Calculated properties

Formula & System & Functional & Remark & ⁷¹Ga C_Q [MHz] & η$_Q$ \\
\hline
amorphous InGaZnO$_4$ with a low mass density of 5.53 g cm⁻³ & Ga atom (neighbours O at 1.83, 1.92 and 1.92 Å; H at 1.53 Å; nearest metal Ga at 2.73 Å; 1.53 Å from the defect) at interstitial H (charge -1; as H on metal; nearest metals Ga at 1.5 Å, Ga at 2.5 Å, Zn at 2.8 Å, Ga at 3.3 Å and Ga at 3.4 Å) & r²SCAN & such values missed their lab check; a learned potential made the glass; usually not the lowest form at this charge; includes a lasting rearrangement of the glass & 29.3 & 0.86 \\